Calculated properties

| Formula | Method | Remark | Result |
|---|---|---|---|
| Langmuir–Hinshelwood reaction between MoO₂Br₂* and H* giving MoO₂Br* and HBr* on Mo/N-terminated beta-Mo₂N(001) | rev-vdW-DF2 | this method puts whole depositions too far uphill | ΔE_rxn (species adsorbed separately) 2.31 eV |
| H at an O vacancy site in amorphous Ga Zn oxide with Ga and Zn in the atomic ratio 2:1 | HSE06 (relaxed in HSE06) | a learned potential made the glass; not checked against measurements; leaves out levels buried in the valence band; some of its traps are shallow in r2SCAN, and may ionise in a larger cell | site-to-site standard deviation of the filled Kohn-Sham defect level, q = -1 0.35 eV |